A missing gallium atom complexed with a missing nitrogen atom in wurtzite GaN (charge +1, spin 1/2, about C1 symmetry, nucleus: Ga with 4 N at 1.93 to 1.96 Å, 1.93 Å from the atom with the most spin) was studied in DD-PBE0 on HSE06 geometries, where its ⁶⁹Ga quadrupole coupling constant equals 14.2 MHz and its net spin within the atom's Voronoi cell equals -0.005 electrons.